Simulation summary

* solid In2(C4H7O3)2(Me)4 (C4H7O3 has SMILES COC(=O)C(C)[O-]), molecular crystal, space group P21: rev-vdW-DF2 In-O bond length (avg.) 2.234 Å, In-C bond length (avg.) 2.162 Å, shortest intermolecular d(O···H) 2.43 Å, shortest intermolecular d(C···H) 2.73 Å, shortest intermolecular H···H distance 2.21 Å, shortest intermolecular d(In···C) 4.00 Å